Relaxed structures from a DFT study of Cl2 adsorbed on bare TiN(111), ending in Ti

They can include metastable forms and reference structures, such as a clean host or a free molecule. Learned potentials proposed many of the starting structures, and made any amorphous part.

A slab (Cl2N36O12Ti48, net moment 6.9 μB), relaxed in r2SCAN+rVV10 with the first 48 atoms held:
98
Lattice="10.3475 0 0 -5.1737 8.9612 0 0 0 25" pbc="T T F"
O 1.725 0 5
O 6.898 0 5
O -0.862 1.494 5
O 4.311 1.494 5
O 1.725 2.987 5
O 6.898 2.987 5
O -0.862 4.481 5
O 4.311 4.481 5
O -3.449 5.974 5
O 1.725 5.974 5
O -0.862 7.468 5
O 4.311 7.468 5
Ti 3.449 0 5.95
Ti 8.623 0 5.95
Ti 0.862 1.494 5.95
Ti 6.036 1.494 5.95
Ti -1.725 2.987 5.95
Ti 3.449 2.987 5.95
Ti 0.862 4.481 5.95
Ti 6.036 4.481 5.95
Ti -1.725 5.974 5.95
Ti 3.449 5.974 5.95
Ti -4.311 7.468 5.95
Ti 0.862 7.468 5.95
N 0 0 7.17
N 5.174 0 7.17
N 2.587 1.494 7.17
N 7.761 1.494 7.17
N 0 2.987 7.17
N 5.174 2.987 7.17
N -2.587 4.481 7.17
N 2.587 4.481 7.17
N 0 5.974 7.17
N 5.174 5.974 7.17
N -2.587 7.468 7.17
N 2.587 7.468 7.17
Ti 1.725 0 8.389
Ti 6.898 0 8.389
Ti -0.862 1.494 8.389
Ti 4.311 1.494 8.389
Ti 1.725 2.987 8.389
Ti 6.898 2.987 8.389
Ti -0.862 4.481 8.389
Ti 4.311 4.481 8.389
Ti -3.449 5.974 8.389
Ti 1.725 5.974 8.389
Ti -0.862 7.468 8.389
Ti 4.311 7.468 8.389
N 3.451 0.003 9.635
N 8.625 0.005 9.627
N 0.86 1.498 9.63
N 6.035 1.495 9.631
N -1.726 2.992 9.627
N 3.45 2.987 9.631
N 0.865 4.485 9.628
N 6.039 4.487 9.628
N -1.723 5.981 9.632
N 3.453 5.976 9.627
N -4.307 7.473 9.631
N 0.867 7.469 9.63
Ti 2.583 1.491 10.868
Ti 7.759 1.497 10.871
Ti -0.007 2.991 10.859
Ti 5.174 2.99 10.861
Ti -2.583 4.49 10.87
Ti 2.59 4.481 10.871
Ti -0.005 5.976 10.869
Ti 5.179 5.983 10.87
Ti -2.586 7.471 10.874
Ti 2.592 7.464 10.859
Ti -5.171 8.958 10.87
Ti -0.001 8.958 10.868
N 1.727 0.011 12.102
N 6.9 0.003 12.081
N 4.321 1.513 12.068
N 9.478 1.502 12.074
N 1.724 2.991 12.08
N 6.897 2.992 12.077
N -0.852 4.472 12.084
N 4.315 4.483 12.077
N -3.443 5.987 12.106
N 1.734 5.973 12.074
N -0.856 7.476 12.102
N 4.297 7.474 12.084
Ti 3.462 0.024 13.231
Ti 8.623 0.013 13.201
Ti 0.829 1.525 13.198
Ti 6.038 1.504 13.236
Ti 3.455 2.994 13.234
Ti 8.613 3.001 13.208
Ti 0.871 4.487 13.202
Ti 6.035 4.481 13.191
Ti -1.701 5.979 13.211
Ti 3.465 5.974 13.207
Ti -4.321 7.491 13.21
Ti 0.904 7.457 13.198
Cl -2.618 7.422 15.013
Cl 4.342 1.557 15.053

A slab (Cl2N36O12Ti48, net moment 4.1 μB), relaxed in rev-vdW-DF2 with the first 48 atoms held:
98
Lattice="10.362 0 0 -5.181 8.9737 0 0 0 25.035" pbc="T T F"
O 1.727 0 5.007
O 6.908 0 5.007
O -0.863 1.496 5.007
O 4.317 1.496 5.007
O 1.727 2.991 5.007
O 6.908 2.991 5.007
O -0.863 4.487 5.007
O 4.317 4.487 5.007
O -3.454 5.982 5.007
O 1.727 5.982 5.007
O -0.863 7.479 5.007
O 4.317 7.479 5.007
Ti 3.454 0 5.958
Ti 8.635 0 5.958
Ti 0.863 1.496 5.958
Ti 6.045 1.496 5.958
Ti -1.727 2.991 5.958
Ti 3.454 2.991 5.958
Ti 0.863 4.487 5.958
Ti 6.045 4.487 5.958
Ti -1.727 5.982 5.958
Ti 3.454 5.982 5.958
Ti -4.317 7.479 5.958
Ti 0.863 7.479 5.958
N 0 0 7.18
N 5.181 0 7.18
N 2.591 1.496 7.18
N 7.772 1.496 7.18
N 0 2.991 7.18
N 5.181 2.991 7.18
N -2.591 4.487 7.18
N 2.591 4.487 7.18
N 0 5.982 7.18
N 5.181 5.982 7.18
N -2.591 7.479 7.18
N 2.591 7.479 7.18
Ti 1.727 0 8.401
Ti 6.908 0 8.401
Ti -0.863 1.496 8.401
Ti 4.317 1.496 8.401
Ti 1.727 2.991 8.401
Ti 6.908 2.991 8.401
Ti -0.863 4.487 8.401
Ti 4.317 4.487 8.401
Ti -3.454 5.982 8.401
Ti 1.727 5.982 8.401
Ti -0.863 7.479 8.401
Ti 4.317 7.479 8.401
N 3.456 0.008 9.643
N 8.639 0.002 9.64
N 0.867 1.497 9.643
N 6.046 1.5 9.637
N -1.723 2.992 9.64
N 3.455 2.993 9.643
N 0.864 4.49 9.639
N 6.046 4.49 9.641
N -1.728 5.986 9.643
N 3.451 5.984 9.64
N -4.315 7.48 9.641
N 0.864 7.481 9.639
Ti 0.006 0 10.884
Ti 5.181 0.004 10.879
Ti 2.589 1.496 10.881
Ti 7.771 1.496 10.874
Ti 0.003 2.99 10.881
Ti 5.18 2.994 10.885
Ti -2.584 4.48 10.878
Ti 2.592 4.484 10.882
Ti -0.005 5.983 10.879
Ti 5.171 5.983 10.873
Ti -2.584 7.492 10.88
Ti 2.591 7.479 10.88
N 1.736 -0.001 12.13
N 6.912 0.002 12.11
N 4.325 1.504 12.12
N 9.486 1.495 12.102
N 1.728 2.995 12.13
N 6.917 2.998 12.11
N -0.868 4.487 12.113
N 4.326 4.511 12.107
N -3.452 5.985 12.079
N 1.724 5.987 12.104
N -0.859 7.474 12.107
N 4.315 7.473 12.11
Ti 3.479 0.021 13.207
Ti 8.648 -0.001 13.212
Ti 0.863 1.494 13.219
Ti 6.081 1.509 13.213
Ti -1.707 2.978 13.207
Ti 3.468 3.013 13.216
Ti 0.846 4.514 13.211
Ti 6.049 4.494 13.228
Ti -1.73 5.996 13.233
Ti 3.431 5.986 13.208
Ti 0.857 7.489 13.212
Ti 6.037 7.462 13.225
Cl 2.595 1.498 15.018
Cl 6.904 5.986 15.047

A slab (Cl2N36O12Ti48, net moment 3.9 μB), relaxed in vdW-DF2 with the first 48 atoms held:
98
Lattice="10.6041 0 0 -5.3021 9.1834 0 0 0 25.62" pbc="T T F"
O 1.768 0 5.124
O 7.069 0 5.124
O -0.883 1.531 5.124
O 4.418 1.531 5.124
O 1.768 3.061 5.124
O 7.069 3.061 5.124
O -0.883 4.592 5.124
O 4.418 4.592 5.124
O -3.535 6.122 5.124
O 1.768 6.122 5.124
O -0.883 7.653 5.124
O 4.418 7.653 5.124
Ti 3.534 0 6.098
Ti 8.837 0 6.098
Ti 0.883 1.531 6.098
Ti 6.186 1.531 6.098
Ti -1.768 3.061 6.098
Ti 3.534 3.061 6.098
Ti 0.883 4.592 6.098
Ti 6.186 4.592 6.098
Ti -1.768 6.122 6.098
Ti 3.534 6.122 6.098
Ti -4.418 7.653 6.098
Ti 0.883 7.653 6.098
N 0 0 7.348
N 5.302 0 7.348
N 2.651 1.531 7.348
N 7.953 1.531 7.348
N 0 3.061 7.348
N 5.302 3.061 7.348
N -2.651 4.592 7.348
N 2.651 4.592 7.348
N 0 6.122 7.348
N 5.302 6.122 7.348
N -2.651 7.653 7.348
N 2.651 7.653 7.348
Ti 1.768 0 8.597
Ti 7.069 0 8.597
Ti -0.883 1.531 8.597
Ti 4.418 1.531 8.597
Ti 1.768 3.061 8.597
Ti 7.069 3.061 8.597
Ti -0.883 4.592 8.597
Ti 4.418 4.592 8.597
Ti -3.535 6.122 8.597
Ti 1.768 6.122 8.597
Ti -0.883 7.653 8.597
Ti 4.418 7.653 8.597
N 3.535 0.007 9.869
N 8.842 0.001 9.861
N 0.888 1.531 9.866
N 6.188 1.535 9.86
N -1.764 3.063 9.863
N 3.535 3.061 9.867
N 0.883 4.595 9.861
N 6.187 4.593 9.864
N -1.769 6.126 9.866
N 3.532 6.123 9.863
N -4.416 7.654 9.865
N 0.883 7.656 9.86
Ti 0.008 -0.001 11.135
Ti 5.302 0.006 11.127
Ti 2.648 1.531 11.14
Ti 7.956 1.529 11.122
Ti 0.006 3.059 11.129
Ti 5.3 3.062 11.137
Ti -2.647 4.587 11.134
Ti 2.649 4.586 11.13
Ti -0.008 6.125 11.131
Ti 5.292 6.119 11.128
Ti -2.647 7.665 11.135
Ti 2.65 7.654 11.128
N 1.776 -0.001 12.426
N 7.074 0.002 12.39
N 4.424 1.54 12.412
N 9.705 1.528 12.377
N 1.77 3.062 12.424
N 7.079 3.069 12.389
N -0.89 4.593 12.391
N 4.428 4.619 12.385
N -3.533 6.123 12.363
N 1.763 6.127 12.382
N -0.878 7.644 12.383
N 4.416 7.646 12.388
Ti 3.579 0.007 13.511
Ti 0.859 1.528 13.529
Ti 6.229 1.547 13.517
Ti -1.743 3.041 13.511
Ti 3.562 3.105 13.526
Ti 0.862 4.621 13.515
Ti 6.186 4.591 13.55
Ti 3.502 6.125 13.513
Ti 6.168 7.637 13.539
Ti 0.875 7.665 13.519
Ti 3.547 9.179 13.519
Ti -1.761 6.134 13.555
Cl 2.656 1.524 15.362
Cl -3.539 6.136 15.416

A slab (Cl2N36O12Ti48, net moment 5.7 μB), relaxed in RPBE with the first 48 atoms held:
98
Lattice="10.4686 0 0 -5.2343 9.066 0 0 0 25.2925" pbc="T T F"
O 1.745 0 5.059
O 6.979 0 5.059
O -0.872 1.512 5.059
O 4.361 1.512 5.059
O 1.745 3.022 5.059
O 6.979 3.022 5.059
O -0.872 4.533 5.059
O 4.361 4.533 5.059
O -3.489 6.044 5.059
O 1.745 6.044 5.059
O -0.872 7.555 5.059
O 4.361 7.555 5.059
Ti 3.489 0 6.02
Ti 8.724 0 6.02
Ti 0.872 1.512 6.02
Ti 6.107 1.512 6.02
Ti -1.745 3.022 6.02
Ti 3.489 3.022 6.02
Ti 0.872 4.533 6.02
Ti 6.107 4.533 6.02
Ti -1.745 6.044 6.02
Ti 3.489 6.044 6.02
Ti -4.361 7.555 6.02
Ti 0.872 7.555 6.02
N 0 0 7.254
N 5.234 0 7.254
N 2.617 1.512 7.254
N 7.852 1.512 7.254
N 0 3.022 7.254
N 5.234 3.022 7.254
N -2.617 4.533 7.254
N 2.617 4.533 7.254
N 0 6.044 7.254
N 5.234 6.044 7.254
N -2.617 7.555 7.254
N 2.617 7.555 7.254
Ti 1.745 0 8.487
Ti 6.979 0 8.487
Ti -0.872 1.512 8.487
Ti 4.361 1.512 8.487
Ti 1.745 3.022 8.487
Ti 6.979 3.022 8.487
Ti -0.872 4.533 8.487
Ti 4.361 4.533 8.487
Ti -3.489 6.044 8.487
Ti 1.745 6.044 8.487
Ti -0.872 7.555 8.487
Ti 4.361 7.555 8.487
N 3.491 0.007 9.744
N 8.728 0.002 9.739
N 0.876 1.513 9.743
N 6.109 1.515 9.737
N -1.74 3.024 9.74
N 3.491 3.024 9.743
N 0.873 4.537 9.738
N 6.109 4.536 9.742
N -1.745 6.048 9.743
N 3.487 6.046 9.74
N -4.36 7.557 9.741
N 0.873 7.559 9.739
Ti 0.007 0.002 10.997
Ti 5.234 0.004 10.992
Ti 2.615 1.511 10.994
Ti 7.854 1.511 10.986
Ti 0.004 3.021 10.993
Ti 5.232 3.025 10.999
Ti -2.611 4.527 10.992
Ti 2.618 4.529 10.995
Ti -0.006 6.047 10.993
Ti 5.223 6.042 10.987
Ti -2.611 7.569 10.994
Ti 2.617 7.557 10.992
N 6.984 0.003 12.232
N 4.37 1.52 12.248
N 9.586 1.511 12.225
N 6.99 3.03 12.232
N -0.877 4.535 12.236
N 4.37 4.556 12.232
N -3.488 6.046 12.21
N 1.742 6.05 12.226
N -0.868 7.552 12.231
N 4.36 7.551 12.233
N 1.752 -0.001 12.26
N 1.746 3.027 12.258
Ti 3.517 0.021 13.338
Ti 8.737 0.001 13.346
Ti 6.148 1.527 13.345
Ti -1.723 3.009 13.34
Ti 3.507 3.047 13.35
Ti 0.854 4.565 13.344
Ti 3.465 6.049 13.341
Ti 0.868 7.567 13.346
Ti 0.869 1.511 13.352
Ti 6.111 4.54 13.366
Ti -1.745 6.059 13.37
Ti 6.098 7.536 13.358
Cl 2.621 1.511 15.191
Cl -3.49 6.05 15.225
